Cu3Au-type Pd3Sn (+0.75% biaxial strain parallel to (111)) was studied in SG4 (remark: without LO-TO splitting), where its ω_max(Γ) equals 207 1/cm.
Within PBEsol0, CsSnBr3 (I4/mcm, no. 140) (remark: without LO-TO splitting) is found to have an ω_max(Γ) of 156 1/cm.
Within DFT-r2SCAN, GaAl2N3 (I-4m2) (+0.8% uniaxial strain along [100]) (remark: without LO-TO splitting) is found to have an ω_max(Γ) of 783 1/cm.
FePt2Zn (P4/mmm) was studied in DFT-PBEsol (remark: without LO-TO splitting), where its ω_max(Γ) equals 263 1/cm.